According to r²SCAN, monoclinic BiP4O12 in C2/c has a √⟨u²⟩ per Cartesian component for Bi at 298 K of 0.080 Å, a √⟨u²⟩ per Cartesian component for P at 298 K of 0.082 Å and a √⟨u²⟩ per Cartesian component for O at 298 K of 0.107 Å.
At the r²SCAN level, KCuF3 in P4/mbm shows a √⟨u²⟩ per Cartesian component for K at 298 K of 0.123 Å, a √⟨u²⟩ per Cartesian component for Cu at 298 K of 0.083 Å and a √⟨u²⟩ per Cartesian component for F at 298 K of 0.127 Å.
At the r²SCAN level, orthorhombic Pd3Te2 (palladium telluride) in Cmcm shows a √⟨u²⟩ per Cartesian component for Pd at 298 K of 0.113 Å and a √⟨u²⟩ per Cartesian component for Te at 298 K of 0.100 Å.
At the r²SCAN+U level, tetragonal Mg14ZnFeO16 (magnesium zinc iron oxide) in P4/mmm shows a √⟨u²⟩ per Cartesian component for Mg at 298 K of 0.064 Å, a √⟨u²⟩ per Cartesian component for Zn at 298 K of 0.067 Å, a √⟨u²⟩ per Cartesian component for Fe at 298 K of 0.061 Å and a √⟨u²⟩ per Cartesian component for O at 298 K of 0.064 Å.
At the r²SCAN+rVV10 level, kesterite AgCuZnSnSe4 shows a √⟨u²⟩ per Cartesian component for Ag at 298 K of 0.169 Å, a √⟨u²⟩ per Cartesian component for Cu at 298 K of 0.146 Å, a √⟨u²⟩ per Cartesian component for Zn at 298 K of 0.127 Å, a √⟨u²⟩ per Cartesian component for Sn at 298 K of 0.107 Å and a √⟨u²⟩ per Cartesian component for Se at 298 K of 0.116 Å.
At the r²SCAN+rVV10 level, monoclinic Dy(OH)2Cl in P21/m shows a √⟨u²⟩ per Cartesian component for Dy at 298 K of 0.082 Å, a √⟨u²⟩ per Cartesian component for O at 298 K of 0.090 Å, a √⟨u²⟩ per Cartesian component for H at 298 K of 0.163 Å and a √⟨u²⟩ per Cartesian component for Cl at 298 K of 0.108 Å.
At the r²SCAN+U level, RbCr3O8 in C2/m shows a √⟨u²⟩ per Cartesian component for Rb at 298 K of 0.152 Å, a √⟨u²⟩ per Cartesian component for Cr at 298 K of 0.091 Å and a √⟨u²⟩ per Cartesian component for O at 298 K of 0.126 Å.
According to r²SCAN, rhombohedral Ba3Te2O9 in R-3c has a √⟨u²⟩ per Cartesian component for Ba at 298 K of 0.114 Å, a √⟨u²⟩ per Cartesian component for Te at 298 K of 0.095 Å and a √⟨u²⟩ per Cartesian component for O at 298 K of 0.115 Å.
According to r²SCAN+rVV10, antifluorite disodium selenide in Fm-3m has a √⟨u²⟩ per Cartesian component for Na at 298 K of 0.137 Å and a √⟨u²⟩ per Cartesian component for Se at 298 K of 0.114 Å.
According to r²SCAN, Ca2NBr in R-3m has a √⟨u²⟩ per Cartesian component for Ca at 298 K of 0.085 Å, a √⟨u²⟩ per Cartesian component for N at 298 K of 0.087 Å and a √⟨u²⟩ per Cartesian component for Br at 298 K of 0.098 Å.
At the r²SCAN level, tetragonal BaSrMg2Si2 (barium strontium magnesium silicide) in P4mm shows a √⟨u²⟩ per Cartesian component for Ba at 298 K of 0.102 Å, a √⟨u²⟩ per Cartesian component for Sr at 298 K of 0.112 Å, a √⟨u²⟩ per Cartesian component for Mg at 298 K of 0.101 Å and a √⟨u²⟩ per Cartesian component for Si at 298 K of 0.096 Å.
At the r²SCAN level, orthorhombic Sr4AlRuO8 (strontium aluminum ruthenium oxide) in Cmmm shows a √⟨u²⟩ per Cartesian component for Sr at 298 K of 0.074 Å, a √⟨u²⟩ per Cartesian component for Al at 298 K of 0.062 Å, a √⟨u²⟩ per Cartesian component for Ru at 298 K of 0.052 Å and a √⟨u²⟩ per Cartesian component for O at 298 K of 0.081 Å.
At the r²SCAN level, MgScCrS4 in Imma shows a √⟨u²⟩ per Cartesian component for Mg at 298 K of 0.097 Å, a √⟨u²⟩ per Cartesian component for Sc at 298 K of 0.095 Å, a √⟨u²⟩ per Cartesian component for Cr at 298 K of 0.082 Å and a √⟨u²⟩ per Cartesian component for S at 298 K of 0.089 Å.
According to r²SCAN, half-Heusler ScRhTe has a √⟨u²⟩ per Cartesian component for Sc at 298 K of 0.075 Å, a √⟨u²⟩ per Cartesian component for Rh at 298 K of 0.075 Å and a √⟨u²⟩ per Cartesian component for Te at 298 K of 0.069 Å.
According to r²SCAN, CuUO4 in P21/c has a √⟨u²⟩ per Cartesian component for Cu at 298 K of 0.084 Å, a √⟨u²⟩ per Cartesian component for U at 298 K of 0.063 Å and a √⟨u²⟩ per Cartesian component for O at 298 K of 0.098 Å.
According to r²SCAN, CuMgO2 in I41/amd has a √⟨u²⟩ per Cartesian component for Cu at 298 K of 0.070 Å, a √⟨u²⟩ per Cartesian component for Mg at 298 K of 0.069 Å and a √⟨u²⟩ per Cartesian component for O at 298 K of 0.072 Å.
At the r²SCAN+U level, hexagonal cobaltous oxide shows a √⟨u²⟩ per Cartesian component for Co at 298 K of 0.091 Å and a √⟨u²⟩ per Cartesian component for O at 298 K of 0.091 Å.
According to r²SCAN, tetragonal BaNd2ZnO5 (barium neodymium zinc oxide) in I4/mcm has a √⟨u²⟩ per Cartesian component for Ba at 298 K of 0.084 Å, a √⟨u²⟩ per Cartesian component for Nd at 298 K of 0.065 Å, a √⟨u²⟩ per Cartesian component for Zn at 298 K of 0.072 Å and a √⟨u²⟩ per Cartesian component for O at 298 K of 0.092 Å.
According to r²SCAN, Ru2Ge3 in Pbcn has a √⟨u²⟩ per Cartesian component for Ru at 298 K of 0.055 Å and a √⟨u²⟩ per Cartesian component for Ge at 298 K of 0.077 Å.
At the r²SCAN+rVV10 level, ottemannite ditin trisulfide in Pnma shows a √⟨u²⟩ per Cartesian component for Sn at 298 K of 0.119 Å and a √⟨u²⟩ per Cartesian component for S at 298 K of 0.109 Å.
At the r²SCAN level, tetragonal In2WO6 (indium tungsten oxide) in P42/mnm shows a √⟨u²⟩ per Cartesian component for In at 298 K of 0.068 Å, a √⟨u²⟩ per Cartesian component for W at 298 K of 0.058 Å and a √⟨u²⟩ per Cartesian component for O at 298 K of 0.080 Å.
At the r²SCAN+rVV10 level, monoclinic ZnBeTe2 (zinc beryllium telluride) in Cm shows a √⟨u²⟩ per Cartesian component for Zn at 298 K of 0.114 Å, a √⟨u²⟩ per Cartesian component for Be at 298 K of 0.111 Å and a √⟨u²⟩ per Cartesian component for Te at 298 K of 0.096 Å.
According to r²SCAN, CuMg2AlSe4 in I-42m has a √⟨u²⟩ per Cartesian component for Cu at 298 K of 0.143 Å, a √⟨u²⟩ per Cartesian component for Mg at 298 K of 0.117 Å, a √⟨u²⟩ per Cartesian component for Al at 298 K of 0.102 Å and a √⟨u²⟩ per Cartesian component for Se at 298 K of 0.104 Å.
At the r²SCAN level, Zr2FePdSb2 in I-42d shows a √⟨u²⟩ per Cartesian component for Zr at 298 K of 0.066 Å, a √⟨u²⟩ per Cartesian component for Fe at 298 K of 0.066 Å, a √⟨u²⟩ per Cartesian component for Pd at 298 K of 0.067 Å and a √⟨u²⟩ per Cartesian component for Sb at 298 K of 0.065 Å.
According to r²SCAN, Ag3Hf2F14 in P-1 has a √⟨u²⟩ per Cartesian component for Ag at 298 K of 0.113 Å, a √⟨u²⟩ per Cartesian component for Hf at 298 K of 0.100 Å and a √⟨u²⟩ per Cartesian component for F at 298 K of 0.165 Å.
According to r²SCAN, NdGaO3 in Pnma has a √⟨u²⟩ per Cartesian component for Nd at 298 K of 0.067 Å, a √⟨u²⟩ per Cartesian component for Ga at 298 K of 0.059 Å and a √⟨u²⟩ per Cartesian component for O at 298 K of 0.075 Å.
At the r²SCAN+rVV10 level, tetragonal AgCd2AlTe4 (silver cadmium aluminum telluride) in I-42m shows a √⟨u²⟩ per Cartesian component for Ag at 298 K of 0.177 Å, a √⟨u²⟩ per Cartesian component for Cd at 298 K of 0.152 Å, a √⟨u²⟩ per Cartesian component for Al at 298 K of 0.122 Å and a √⟨u²⟩ per Cartesian component for Te at 298 K of 0.129 Å.
At the r²SCAN level, hexagonal BaGe3 (barium germanide) in P63/mmc shows a √⟨u²⟩ per Cartesian component for Ba at 298 K of 0.114 Å and a √⟨u²⟩ per Cartesian component for Ge at 298 K of 0.118 Å.
According to r²SCAN+rVV10, rhombohedral Bi3InSe6 (bismuth indium selenide) in R3m has a √⟨u²⟩ per Cartesian component for Bi at 298 K of 0.112 Å, a √⟨u²⟩ per Cartesian component for In at 298 K of 0.130 Å and a √⟨u²⟩ per Cartesian component for Se at 298 K of 0.109 Å.
According to r²SCAN, orthorhombic Tl2Au4S3 (thallium gold sulfide) in Pmmn has a √⟨u²⟩ per Cartesian component for Tl at 298 K of 0.202 Å, a √⟨u²⟩ per Cartesian component for Au at 298 K of 0.141 Å and a √⟨u²⟩ per Cartesian component for S at 298 K of 0.156 Å.
At the r²SCAN level, triclinic ordered Hf0.5Zr0.5O2 in P-1 shows a √⟨u²⟩ per Cartesian component for Hf at 298 K of 0.053 Å, a √⟨u²⟩ per Cartesian component for Zr at 298 K of 0.053 Å and a √⟨u²⟩ per Cartesian component for O at 298 K of 0.071 Å.
At the r²SCAN+rVV10 level, Sr5SnSe6 in C2/m shows a √⟨u²⟩ per Cartesian component for Sr at 298 K of 0.100 Å, a √⟨u²⟩ per Cartesian component for Sn at 298 K of 0.126 Å and a √⟨u²⟩ per Cartesian component for Se at 298 K of 0.101 Å.